SiO₂(101) (α-cristobalite, 4.9 single silanols/nm²), band of the bend of OH bonded to Si (mixed with the Si-O stretch of OH bonded to Si; 2 modes per cell) at the reacting site after the step O-H* + Si(nPr)Cl3 → O-SiCl3* + C3H8, 1.6 nm² cell / r²SCAN+rVV10 (remark: the product may have lower forms) / share of the named motion in the band: 69 %